r2SCAN meta-GGA predicts that V2Al [#71] has a net magnetization of 0.00 Bohr magnetons per atom.

r2SCAN+rVV10 predicts that Mg3MnO4 [#221] has a net magnetization of 0.00 Bohr magnetons per atom.

r2SCAN meta-GGA gives Sc3Os [#223] a net magnetization of 0.55 Bohr magnetons per atom.

r2SCAN+rVV10 gives KAg2Br3 [#71] a net magnetization of 0.00 Bohr magnetons per atom.

r2SCAN+U predicts that nickel orthotellurate [#2] has a net magnetization of 0.00 Bohr magnetons per atom.

DFT (PBE) predicts that U2ZrP3 [#139] has a net magnetization of 0.00 Bohr magnetons per atom.

r2SCAN meta-GGA predicts that B3As [#146] has a net magnetization of 0.00 Bohr magnetons per atom.

r2SCAN+U gives bismuth cobaltite [#14] a net magnetization of 0.27 Bohr magnetons per atom.

r2SCAN+D4 gives chlorine nitrate [#11] a net magnetization of 0.00 Bohr magnetons per atom.

HSE06 hybrid DFT predicts that KTlI2 [#166] has a net magnetization of 0.00 Bohr magnetons per atom.

r2SCAN meta-GGA gives Li3Sr3W2N7 [R-3m] a net magnetization of 0.00 Bohr magnetons per atom.

r2SCAN+U gives SrCaFe2O6 [#225] a net magnetization of 0.80 Bohr magnetons per atom.

r2SCAN+rVV10 predicts that Lu3O3ICl2 [C2/m] has a net magnetization of 0.00 Bohr magnetons per atom.

r2SCAN meta-GGA predicts that RbBS2 [#167] has a net magnetization of 0.00 Bohr magnetons per atom.

optB86b-vdW predicts that LiOH·H2O [#31] has a net magnetization of 0.00 Bohr magnetons per atom.

r2SCAN+rVV10 gives Cs2ZnSiS4 [#44] a net magnetization of 0.00 Bohr magnetons per atom.